Computed values

- Sb for Ge in plane 4 (site 3, with 1 Ge and 3 Si as neighbours) at a contact of amorphous Ti0.50(Si,Ge)0.50 on Si0.5Ge0.5, sample 6: HSE06 + SOC E$_{seg}$ relative to the bulk -0.594 eV, ΔSBH for electrons -0.707 eV
- sample 8 of silicon contacted by amorphous Ti$_{0.50}$Si$_{0.50}$ with the Si atom at site 4 of plane 1 (adjacent to 2 Ti and 2 Si) replaced by Sb: HSE06 + SOC E$_{seg}$ relative to the bulk -1.80 eV, ΔSBH for electrons -0.245 eV
- sample 3 of silicon contacted by amorphous Hf$_{0.50}$Si$_{0.50}$ with the Si atom at site 1 of plane 2 (adjacent to 1 Hf and 4 Si) replaced by In: HSE06 + SOC E$_{seg}$ relative to the bulk -1.38 eV, ΔSBH for electrons 0.213 eV
- sample 21 of the a-Ti$_{0.50}$(Si,Ge)0.50/Si$_{0.5}$Ge$_{0.5}$ contact stack with Se-for-Si substitution at film site 5 (next to 7 Ti and 1 Ge): HSE06 + SOC E$_{seg}$ relative to the bulk -2.67 eV, ΔSBH for electrons 0.102 eV
- Se_Si in the film at the a-Ti$_{0.50}$Si$_{0.50}$/Si interface (sample 13, site 1, neighbors: 3 Ti, 3 Si): HSE06 + SOC E$_{seg}$ relative to the bulk -2.55 eV, ΔSBH for electrons -0.0737 eV
- B for Si in plane 2 (site 1, with 4 Si as neighbours) at a contact of amorphous Zr0.50Si0.50 on Si, sample 3: r2SCAN (VASP, relaxed, k points: 4) E$_{seg}$ relative to the bulk -0.656 eV, ΔSBH for electrons 0.342 eV, volume increase due to the dopant -12.7 Å^3
- In_Si at the a-Ti$_{0.33}$Si$_{0.67}$/Si contact (plane 2, site 1, 4 Si neighbours, sample 2): r2SCAN (VASP, relaxed, spin orbit: False) E$_{seg}$ relative to the bulk -0.516 eV, ΔSBH for electrons 0.0903 eV, volume increase due to the dopant 9.03 Å^3
- Ga_Si at the a-Ti$_{0.33}$Si$_{0.67}$/Si contact (plane 2, site 1, 4 Si neighbours, sample 2): PET-MAD (a learned potential, unrelaxed) E$_{seg}$ relative to the bulk 0.171 eV
- sample 7 of silicon contacted by amorphous Ti$_{0.50}$Si$_{0.50}$ with the Si atom at site 2 of plane 2 (adjacent to 1 Ti and 4 Si) replaced by Al: HSE06 + SOC E$_{seg}$ relative to the bulk -1.06 eV, ΔSBH for electrons 0.241 eV
- Al for Si in plane 5 (site 1, with 2 Ge and 2 Si as neighbours) at a contact of amorphous Ti0.50(Si,Ge)0.50 on Si0.5Ge0.5, sample 2: HSE06 + SOC E$_{seg}$ relative to the bulk -0.518 eV, ΔSBH for electrons 0.932 eV
- B_Si at the a-Ti$_{0.50}$Si$_{0.50}$/Si contact (plane 4, site 1, 4 Si neighbours, sample 26): HSE06 + SOC E$_{seg}$ relative to the bulk -1.00 eV, ΔSBH for electrons 0.657 eV
- substitutional S on Si site 4 (4 Si neighbours) in plane 5 of the a-Ti$_{0.50}$(Si,Ge)0.50/Si$_{0.5}$Ge$_{0.5}$ interface (wide sample 5): PET-MAD (a learned potential, unrelaxed) E$_{seg}$ relative to the bulk -0.13 eV
- wide sample 3 of the a-Ti$_{0.50}$(Si,Ge)0.50/Si$_{0.5}$Ge$_{0.5}$ interface with the Ge atom at film site 15 replaced by In (coordination shell of 6 Ti, 1 Ge and 1 Si): PET-MAD (a learned potential, unrelaxed) E$_{seg}$ relative to the bulk 0.761 eV
- wide model 7 of the a-Ti$_{0.50}$Si$_{0.50}$/Si interface with S_Si in plane 4 (site 8, 4 Si in the first shell): HSE06 + SOC E$_{seg}$ relative to the bulk -0.855 eV, ΔSBH for electrons -0.528 eV
- P for Si in plane 5 (site 1, with 4 Si as neighbours) at a contact of amorphous Ti0.50Si0.50 on Si, sample 3: HSE06 + SOC E$_{seg}$ relative to the bulk -0.058 eV, ΔSBH for electrons -0.586 eV
- sample 1 of silicon contacted by amorphous Ti$_{0.62}$Si$_{0.38}$ with the Si atom at site 3 of plane 2 (adjacent to 1 Ti and 4 Si) replaced by C: HSE06 + SOC E$_{seg}$ relative to the bulk 0.377 eV, ΔSBH for electrons 0.125 eV